Calculated properties

| Crystal | Symmetry | Theory | net magnetic moment μ [μB per atom] |
|---|---|---|---|
| Zn3PbSn2P6 | Fdd2, orthorhombic | r²SCAN+rVV10 | 0.0 |
| InZr2N3 | P21/m | r²SCAN | 0.0 |